| crystal | case | theory | remark | result |
|---|---|---|---|---|
| bare Cu(111) slab | one impact of a neutral 5 eV H atom, normal incidence, aimed 0.1 Å from the topmost Cu atom, impact parameters 0.10 Å to top-layer Cu and 1.36 Å to Cu lying 2.1 Å below the top, slab temperature 0 K | r2SCAN molecular dynamics | one trajectory, not a mean; leaves out the loss to the electrons, which may be larger | max. H depth relative to the highest host atom (positive below, negative above) -0.90 angstrom; projectile–Cu distance of closest approach 0.91 angstrom |
| uncovered (-111) face of HfO2 in the monoclinic phase | one impact of a neutral 5 eV H atom, incident along the normal, aimed at a point 0.1 Å from the highest Hf atom, on a line that passes 1.69 Å from O at the top and 0.10 Å from Hf 0.9 Å below the top, slab at 0 K | r2SCAN molecular dynamics | one trajectory, not a mean | max. H depth relative to the highest host atom (positive below, negative above) -0.34 angstrom; projectile–Hf distance of closest approach 1.25 angstrom; projectile–O distance of closest approach 1.67 angstrom; maximum O recoil energy in the slab 0.05 eV; maximum Hf recoil energy in the slab 0.11 eV |